First-principles data

PET-OMat-S (machine-learned potential) run on In₂Ga₄As₃N₃ [Cm, monoclinic] finished: bulk modulus = 82 GPa
PBE+D3(BJ) run on TaSnS₂Se₂ [P3m1, trigonal] finished: bulk modulus = 42 GPa
DFT (r2SCAN) run on ZrInN₂ [P4/mmm, tetragonal] finished: bulk modulus = 202 GPa
DFT (PBEsol) run on NaBiSn₂O₆ [R3, rhombohedral] finished: bulk modulus = 126 GPa
SevenNet-l3i5 (machine-learned potential) run on RuNiSi₂ [P2₁, monoclinic] finished: bulk modulus = 214 GPa
AM05 run on CuZnAl₄ [I422, tetragonal] finished: bulk modulus = 101 GPa
PET-MAD-S 1.6+D3(BJ) (machine-learned potential) run on Cd₂SiGeAs₄ [I4̄, tetragonal] finished: bulk modulus = 65 GPa
PET-OMat-S (machine-learned potential) run on Bi₃Ni₃S₈ [R3̄m, rhombohedral] finished: bulk modulus = 65 GPa
DFT (PBEsol) run on Ta₃Nb [Fm3̄m, cubic] finished: bulk modulus = 202 GPa
PET-OMAD-S (machine-learned potential) run on CdZn₃SeSTe₂ [Cm, monoclinic] finished: bulk modulus = 54 GPa
MACE-MPA-0 (machine-learned potential) run on Si₃GeSn₂ [P3m1, trigonal] finished: bulk modulus = 67 GPa
DFT (PBEsol) run on Ga₂AlInAsSb₃ [Cm, monoclinic] finished: bulk modulus = 52 GPa